According to r2SCAN+rVV10, Sc4GeCl6 in Pbam has a mean atomic volume of 25.5 Å3/atom.

According to r2SCAN+rVV10, Cs2CeS2Cl2 in I4/mmm has a mean atomic volume of 35.0 Å3/atom.

At the r2SCAN level, Ta2Nb5 in R-3m shows a mean atomic volume of 18.0 Å3/atom.

At the r2SCAN level, ScCoGa3 intermetallic in Pm-3m shows a mean atomic volume of 15.0 Å3/atom.